{"formula": "PbMnGeO4", "sg": "Pnma", "xc": "r2SCAN+U+rVV10", "formation energy [eV per atom]": -1.8}
{"formula": "Ba2CrInN4", "sg": "C2/m, monoclinic", "xc": "r2SCAN", "formation energy [eV per atom]": -0.7}
{"formula": "Sc2Te3", "sg": "P21/m", "xc": "r2SCAN+rVV10", "formation energy [eV per atom]": -1.4}
{"formula": "Cu2RuO4", "sg": "P-1", "xc": "r2SCAN", "formation energy [eV per atom]": -0.7}
{"formula": "O4ScY", "sg": "C2/m, monoclinic", "case": "no spin", "xc": "r2SCAN", "formation energy [eV per atom]": -3.2}
{"formula": "N4Nb5", "sg": "P1, triclinic", "xc": "r2SCAN", "formation energy [eV per atom]": -1.2}
{"formula": "Al7In5O18", "sg": "P2221, orthorhombic", "xc": "HSE06", "formation energy [eV per atom]": -2.5}
{"formula": "GeO6W2", "sg": "P42/mnm, tetragonal", "xc": "r2SCAN", "formation energy [eV per atom]": -2.0}
{"formula": "AlTi3N5", "sg": "Pbam", "xc": "r2SCAN", "formation energy [eV per atom]": -1.5}
{"formula": "Cr2GeTe3", "sg": "P-31m, trigonal", "xc": "r2SCAN+rVV10", "formation energy [eV per atom]": -0.2}
{"formula": "GaMoNa2O4", "sg": "R-3m, rhombohedral", "xc": "r2SCAN+U", "formation energy [eV per atom]": -2.0}
{"formula": "BaTa2Zn6", "sg": "P-6m2, hexagonal", "case": "no spin", "xc": "r2SCAN", "formation energy [eV per atom]": -0.1}
{"formula": "In6ReO12", "sg": "R-3", "xc": "r2SCAN", "formation energy [eV per atom]": -1.8}
{"formula": "O6SnTi2", "sg": "P42/mnm, tetragonal", "xc": "r2SCAN+U+rVV10", "formation energy [eV per atom]": -2.8}
{"formula": "BaFe4O7", "sg": "P63/m, hexagonal", "xc": "r2SCAN+U", "formation energy [eV per atom]": -2.0}
{"formula": "LaMgSi2", "sg": "I41/amd, tetragonal", "xc": "r2SCAN", "formation energy [eV per atom]": -0.6}